TiCl$_{4}$ precursor or reactant on an unpassivated monoclinic HfO$_{2}$(001) surface, not dissociated, surface concentration 0.95E14 cm-2 / r2SCAN+rVV10 (remark: the surface is metastable, as it has a lower form; at best metastable, as a reacted form is lower in r2SCAN+rVV10) / q$_{ads}$ (Bader, net) -0.30 e / vacuum level shift upon adsorption 0.20 eV
gas-phase dissociation Mg(OMe)2 → Mg(OMe) + OCH3 / CCSD(T)//ωB97X-D3(BJ) (remark: not checked against measurements) / dissociation energy at 0 K 4.17 eV
gas-phase ligand exchange Ni(CH2CHCH2)Cp + SiH3N(CH3)2 → Ni(N(CH3)2)Cp + SiH3CH2CHCH2 / PBE0-D3(BJ)//ωB97X-D3(BJ) (remark: not checked against measurements) / ΔH$_{r}$(T = 298 K) 79.2 kJ/mol
wurtzite AlN, Ni substituting for Al (NiAl), neutral defect with 3 unpaired electrons / r2SCAN + T-matrix (remark: not checked against measurements; leaves out scattering by the defect's spin or reorientation) / ν$_{res}$ for phonon scattering 5.5 THz
a-InGaZnO$_{4}$ at a low density of 4.75 g/cm³, O atom (bonded to 1 In and 2 Ga; 3.31 Å from the defect) at interstitial H (charge +1; as a hydroxyl; nearest metals Ga at 2.6 Å, In at 2.8 Å, Ga at 2.9 Å, Zn at 3.0 Å and Zn at 3.4 Å) / r²SCAN (remark: such values missed their lab check; a learned potential made the glass) / ¹⁷O QCC (C_Q) 4.10 MHz / quadrupole asymmetry parameter η 0.15
bare Mo(110), reaction InMe3 → InMe2* + Me* (InMe3 = trimethylindium) at a full inhibitor layer of aniline (bound by aniline → C6H6N* + ½ H2; 2.6 per nm²), less one molecule per cell,, 1.54 nm² cell, gas at 10 Pa / transition-state theory on r2SCAN+rVV10 (remark: not checked against measurements; an upper limit; other bonds change too; with estimated vibrations) / log10(r$_{net}$ / s⁻¹) per site at 150 °C, competing reactions neglected 4.3 / log10(r$_{net}$ / s⁻¹) per site at 250 °C, competing reactions neglected 4.3 / log10(r$_{net}$ / s⁻¹) per site at 350 °C, competing reactions neglected 4.2
reaction AsFCl(g) + e⁻ → AsF⁺(g) + Cl(g) + 2e⁻ / ωB97M-V//ωB97X-D3(BJ) (remark: not checked against measurements) / thermochemical threshold at 0 K 12.56 eV
c-In$_{2}$O$_{3}$, Cu substituting for In (CuIn), charge 0, spin 1, on the In site with 6 O at a mean 2.18 Å, about S6 symmetry, nucleus: In with 6 O at 2.13 to 2.22 Å, 3.3 Å from the atom with the most spin, mean of 6 alike / DD-PBE0 on HSE06 geometries (remark: the isotropic part lacks core polarization) / indium-115 isotropic HFC constant -31.6 MHz / ¹¹⁵In dipolar hyperfine coupling T (A∥ = A$_{iso}$ + 2T) 0.20 MHz
O-covered Ge(100) at 9.4 O atoms/nm², starting from the clean p(2×2) buckled-dimer surface, removal of one surface atom as Ge(g), 1.28 nm^2 surface supercell / HSE06//r2SCAN+rVV10 (remark: not checked against measurements; a rebuilt layer, which a real surface needn't reach; an upper bound) / lowest removal energy found among the sites, with any ligands supplied by the surface 4.60 eV
Ni at the Σ5 (210)[001] symmetric tilt grain boundary in fcc Rh, occupying Rh lattice sites, 1.24 solutes per nm² / LDA + Landauer transport (remark: the same calculation in r2SCAN missed its lab check on pure metals' clean boundaries; what a magnetic solute adds depends strongly on the functional; the functionals differ on the solute's moment; may not be converged; its magnetic state is unsure) / RA_doped − RA_clean 0.031 fΩ m² / ASR (area-specific resistance) 0.348 fΩ m² / R̄ 44.9 % / G/A (Landauer) 1.292 ×10¹⁵ S/m²
tetragonal Al$_{3}$Hf (I4/mmm), chlorine displaced off-center from the hafnium lattice site, D0_22 structure / RPBE + defect scattering theory (remark: not checked against measurements) / Δρ$_{0}$,avg/c in the dilute limit 43.4 μΩ cm per at.%
the gas-phase reaction PH2(OSiMe3) → PH + SiMe3(OH) / r2SCAN-D4//PBE0-D3(BJ) (remark: not checked against measurements; the products need a change of spin) / enthalpy of activation at 298 K (one step) 259.7 kJ/mol
gaseous Hf(NMe2)2(OMe), name: bis(dimethylamido)(methoxo)hafnium / ωB97X-D3(BJ) / zero-point vibrational energy (ZPVE) 5.567 eV
Ga-As bond breaking by H$_{3}$PO$_{4}$(aq) in GaAs modeled as a Ga(OH)$_{2}$(H$_{2}$O)-AsH$_{2}$ cluster, no further explicit waters, etchant at 1 mol/L, a path on which the metal first binds the new group / ωB97M-V/C-PCM//B3LYP-D4 (remark: this method missed its lab check; the metal has fewer neighbors than in many solids, so may react far more easily than its film; the metal may hold too few waters; ωB97M-V's barriers on metals are below measured ones) / activation free energy at 25 °C (largest rise from the reactants or any earlier minimum) 85.6 kJ/mol / log10 of the reaction rate per bond in 1/s from the Eyring equation at 25 °C with 1 M etchant -2.2
B1 MgO, vacancy on the Mg sublattice (VMg), charge +2, spin 2, about D4h symmetry, nucleus: Mg with 6 O at 2.07 to 2.14 Å, 2.14 Å from the atom with the most spin, mean of 8 alike / r2SCAN on HSE06 geometries (remark: HSE06, which gave the structure, may spread the hole too far; the isotropic part lacks core polarization) / isotropic HFCC of magnesium-25 0.74 MHz / dipolar hyperfine constant b(²⁵Mg) with A∥ = a + 2b -0.04 MHz
two-atom system of uncharged C and Cd in free space, C → Cd (at rest), vs. E$_{lab}$, classical scattering on the repulsive part of V(r), lowest state found / scalar-relativistic r2SCAN (remark: not checked against measurements) / nuclear stopping cross-section ε$_{n}$ at an incident energy of 111 eV 50.1 eV Å² / nuclear stopping cross-section ε$_{n}$ at an incident energy of 332 eV 87.1 eV Å² / nuclear stopping cross-section ε$_{n}$ at an incident energy of 1107 eV 142 eV Å² / nuclear stopping cross-section ε$_{n}$ at an incident energy of 3321 eV 185 eV Å²